Simulation summary

1. CoSi<sub>2</sub>(111) (bare, Si-Co-Si termination), surface Co atom (bonded to 7 Si, and to Si of the adsorbate; 0.5 Å below the adsorbate-free surface's top heavy atom) beside reacted SiH3(NMe2) (split into C2H8NSi (on Co and Si) and H (on Co and Si)), coverage 0.91 per nm²: RPBE ΔSCF on r²SCAN+rVV10 geometries (remark: its lab check passed, but had no case like this; other products may be lower) binding energy offset of the cobalt 2p3/2 photoemission peak from the substrate's own peak 0.20 eV
2. bare Co(0001) slab, surface Co atom (bonded to 9 Co, and to F of the adsorbate; 0.1 Å above the adsorbate-free surface's top heavy atom; one of 3 alike) beside intact adsorbed MoF6, coverage 1.19 per nm²: PBEsol ΔSCF on r²SCAN+rVV10 geometries (remark: its lab check passed, but had no case like this; at best metastable, as a reacted form is lower; about the mean of a spin-split line) binding energy offset of the cobalt 2p3/2 photoemission peak from the substrate's own peak -0.17 eV